Computed values

compound & symmetry & system & functional & result \\
\hline
intermetallic Fe$_{2}$Co$_{2}$Ni & I4mm, #107 & - & PET-OMat-S (machine-learned potential) & energy of formation 0.02 eV per atom \\
CoSi & P21/c & - & OFR2 & density of states within about 0.2 eV of the Fermi level 0.159 states/eV per atom \\
CoAgRu & P2/m & - & DFT (r2SCAN) & lattice constant a 4.882 Å; lattice constant b 2.674 Å; lattice constant c 6.546 Å; density 10.42 g/cm³; mean distance to the nearest neighbour 2.601 Å; mean distance from Ru to its 11 nearest neighbours 2.723 Å \\
intermetallic RhCu & I4$_{1}$/amd, #141 & (100) slab, thickness t = 11.1 Å & DFT (PBEsol) & work function 5.12 eV \\